Q: What does r2SCAN+D3(BJ)-ATM give for a Ga substitutional on Zn in Y2ZnAl (No. 225) (on 1 of 8 sublattice sites)?
A: The near-Fermi-level density of states (DOS, window half-width ≈ 0.4 eV) is 0.541 states/eV per atom.

Task: estimate the AM05 result for Ga substituting for Sn in Nb6FeSn2 (P31m) (1 in 6).
Answer: near-Fermi-level density of states (DOS, window half-width ≈ 0.4 eV) 0.787 states/eV per atom

Task: estimate the DFT-HSE06 result for CoPt4Pd (No. 123).
Answer: near-Fermi-level density of states (DOS, window half-width ≈ 0.4 eV) 0.564 states/eV per atom, spin polarisation in the vicinity of the Fermi level -32.92 % and maximum atom-resolved spin moment 2.398 μB

Q: What does r2SCAN+SOC give for a Cu substitutional on Pd in LuPd2Si2 (No. 139) (on 1 of 10 sublattice sites)?
A: The near-Fermi-level density of states (DOS, window half-width ≈ 0.4 eV) is 0.425 states/eV per atom.

Task: estimate the WC result for RuRhCo3 (No. 8).
Answer: near-Fermi-level density of states (DOS, window half-width ≈ 0.4 eV) 1.585 states/eV per atom, spin polarisation in the vicinity of the Fermi level -15.68 % and maximum atom-resolved spin moment 1.388 μB

Task: estimate the DFT-PBEsol result for an In substitutional on Sn (site 1 of 3) in Bi2Sn3As6 (No. 8) (on 1 of 9 sublattice sites).
Answer: near-Fermi-level density of states (DOS, window half-width ≈ 0.4 eV) 0.287 states/eV per atom

Q: What does DFT-r2SCAN give for a neutral vacant La site in MgLaPtGe2 (No. 119) (25 atoms per supercell)?
A: The near-Fermi-level density of states (DOS, window half-width ≈ 0.4 eV) is 0.305 states/eV per atom.

Task: estimate the r2SCAN+D3(BJ) result for a neutral Hf vacancy in HfZrSe3Te (P-3m1) (36-atom cell).
Answer: near-Fermi-level density of states (DOS, window half-width ≈ 0.4 eV) 0.338 states/eV per atom

Q: What does DFT (LDA) give for Hf substituting for Ru in B2 VRu (Pm-3m) (25% Hf)?
A: The near-Fermi-level density of states (DOS, window half-width ≈ 0.4 eV) is 0.797 states/eV per atom.

Q: What does vdW-DF give for NbIr3 (No. 221)?
A: The near-Fermi-level density of states (DOS, window half-width ≈ 0.4 eV) is 0.480 states/eV per atom.

Task: estimate the DFT-HSE06 result for VCo2B4 (No. 71).
Answer: near-Fermi-level density of states (DOS, window half-width ≈ 0.4 eV) 0.205 states/eV per atom

Task: estimate the DFT-PBEsol result for B2 RuAl (Pm-3m).
Answer: near-Fermi-level density of states (DOS, window half-width ≈ 0.4 eV) 0.760 states/eV per atom

Task: estimate the r2SCAN+rVV10 result for NiSbTe (No. 198).
Answer: near-Fermi-level density of states (DOS, window half-width ≈ 0.4 eV) 0.474 states/eV per atom

Q: What does mBEEF give for PdNb2S6 (C2/m)?
A: The near-Fermi-level density of states (DOS, window half-width ≈ 0.4 eV) is 0.114 states/eV per atom.

Q: What does DFT-r2SCAN give for Ba2CuO2ClBr (Fmm2)?
A: The near-Fermi-level density of states (DOS, window half-width ≈ 0.4 eV) is 0.144 states/eV per atom.

Task: estimate the r2SCAN+SOC result for a Zr substitutional on Sc (next to 9 Ag and 1 Au) in Sc2AuAg3 (No. 99) (on 1 of 8 sublattice sites).
Answer: near-Fermi-level density of states (DOS, window half-width ≈ 0.4 eV) 0.369 states/eV per atom

Task: estimate the r2SCAN+SOC result for a Ru substitutional on Rh (11-fold site) in ScRh6P4 (No. 174) (on 1 of 18 sublattice sites).
Answer: near-Fermi-level density of states (DOS, window half-width ≈ 0.4 eV) 0.448 states/eV per atom

Q: What does HISS give for a N substitutional on C (site 3 of 6) in Sn3Si5C6Ge2 (No. 160) (N doping level: 16.7%)?
A: The near-Fermi-level density of states (DOS, window half-width ≈ 0.4 eV) is 0.187 states/eV per atom.

Task: estimate the DFT-HSE06 result for Se substituting for Te in SnTe2 (C2/m) (1 in 16).
Answer: near-Fermi-level density of states (DOS, window half-width ≈ 0.4 eV) 0.493 states/eV per atom

Task: estimate the DFT-r2SCAN result for a neutral vacant Ag site in AgCu7 (No. 65) (32 atoms per supercell).
Answer: near-Fermi-level density of states (DOS, window half-width ≈ 0.4 eV) 0.290 states/eV per atom

Task: estimate the r2SCAN+SOC result for Sc5Te3 (No. 162).
Answer: near-Fermi-level density of states (DOS, window half-width ≈ 0.4 eV) 0.810 states/eV per atom

Task: estimate the AM05 result for Nb3Au2 (No. 139).
Answer: near-Fermi-level density of states (DOS, window half-width ≈ 0.4 eV) 0.648 states/eV per atom

Task: estimate the HISS result for a Zn substitutional on Ga (site 2 of 3) in La2IrPt3Ga4 (No. 21) (on 1 of 12 sublattice sites).
Answer: near-Fermi-level density of states (DOS, window half-width ≈ 0.4 eV) 0.435 states/eV per atom

Q: What does DFT-HSE06 give for CaTi2O4-type iron(II,III) oxide (remark: doubtful: the cell isn't fully relaxed)?
A: The near-Fermi-level density of states (DOS, window half-width ≈ 0.4 eV) is 0.148 states/eV per atom and the maximum atom-resolved spin moment is 3.973 μB.
Experimentally, Fe3O4 (Fd-3m) has an ordered moment of 4 μB (powder, for Fe, 298 K, A (tetrahedral) site, room temperature uncertain).

Task: estimate the DFT-HSE06 result for Sb substituting for W (site 2 of 3) in TaW3N4 (Pmm2) (1 in 12).
Answer: near-Fermi-level density of states (DOS, window half-width ≈ 0.4 eV) 0.238 states/eV per atom

Task: estimate the DFT-r2SCAN result for a Sn substitutional on Al in SrTiPt2Al (No. 119) (on 1 of 5 sublattice sites).
Answer: near-Fermi-level density of states (DOS, window half-width ≈ 0.4 eV) 0.831 states/eV per atom

Task: estimate the DFT (LDA) result for Sn substituting for Ga in BaMgGa (P4/nmm) (1 in 8).
Answer: near-Fermi-level density of states (DOS, window half-width ≈ 0.4 eV) 0.674 states/eV per atom

Q: What does DFT-PBEsol give for a neutral vacant Mg site in ordered Ba2.5Sr2.5Mg (No. 12) (36 atoms per supercell)?
A: The near-Fermi-level density of states (DOS, window half-width ≈ 0.4 eV) is 1.443 states/eV per atom.

Q: What does r2SCAN+rVV10 give for La3TiAlS7 (No. 173) (remark: doubtful: the cell's symmetry or starting geometry may have kept it from a lower structure)?
A: The near-Fermi-level density of states (DOS, window half-width ≈ 0.4 eV) is 0.205 states/eV per atom and the spin polarisation in the vicinity of the Fermi level is 92.69 %.

Task: estimate the DFT-HSE06 result for an As substitutional on Co in Co2HfSi2 (No. 139) (on 1 of 10 sublattice sites).
Answer: near-Fermi-level density of states (DOS, window half-width ≈ 0.4 eV) 0.339 states/eV per atom

Q: What does HISS give for HfIrAl5 (No. 123)?
A: The near-Fermi-level density of states (DOS, window half-width ≈ 0.4 eV) is 0.244 states/eV per atom.

Q: What does HSE12 give for TiIrGe (No. 62)?
A: The near-Fermi-level density of states (DOS, window half-width ≈ 0.4 eV) is 0.457 states/eV per atom.